r²SCAN+rVV10 predicts that a neutral Bi atom on As's site in clean AlAs(110) surface (A = 1.36 nm² per surface cell) has a bond-averaged d(Bi–host) for Bi in the surface atomic layer of 2.71 Å, a ⟨d(Bi–host)⟩ for Bi in atomic layer 2 of 2.67 Å, a mean Bi–host bond distance with Bi in the 3rd atomic layer of 2.67 Å, an average Bi bond length to host neighbours, 4th atomic layer of 2.65 Å and a mean Bi-host bond distance (Bi in the 6th atomic layer) of 2.64 Å.
r²SCAN+rVV10 gives a neutral Bi atom on As's site in clean GaAs(111)A-2×2 (1.66 nm² cell) a mean length of the Bi atom's bonds to the host (in the second atomic layer (a fourfold site)) of 2.72 Å, a mean length of the Bi atom's bonds to the host (in the second atomic layer (a threefold site)) of 2.98 Å, an average Bi bond length to host neighbours, 4th atomic layer of 2.67 Å and a mean Bi-host bond distance (Bi in the 6th atomic layer) of 2.64 Å.